Simulation summary

MACE-MPA-0 (machine-learned potential) run on Al2O3 [R3m], (11-20) slab, film 6.0 angstroms in thickness finished: surface energy = 1.03 J/m²; vs experiment: Al2O3 (phase not stated): mean surface energy = 0.905 J/m² (polycrystal)
PBE run on Fe2CoNiB2 [Fmm2], (110) slab, film 7.2 angstroms in thickness finished: surface energy = 2.36 J/m²
PET-OMAD-S (machine-learned potential) run on Cu3Ti-type Cu3Sn, (100) slab, film 8.5 angstroms in thickness finished: surface energy = 1.03 J/m²
LDA run on L12 Ni3Fe, (111) slab, film 4.0 angstroms in thickness (remark: doubtful: it includes the strain energy of another functional's geometry) finished: surface energy = 2.96 J/m²
vdW-DF-C09 run on Ti2GeSi3 [C2], (100) slab, film 4.2 angstroms in thickness (remark: doubtful: it includes the strain energy of another functional's geometry) finished: surface energy = 1.89 J/m²
PBEsol run on Li5NCl2 [R-3m], (11-20) surface, 5.4 Å film finished: surface energy = 0.48 J/m²
EAM (force field) run on WMo [Cmmm], (100) surface, 11.1 Å film finished: surface energy = 2.77 J/m²
r2SCAN run on CdZnO2 [Cm], (010) slab, film 5.1 angstroms in thickness finished: surface energy = 1.00 J/m²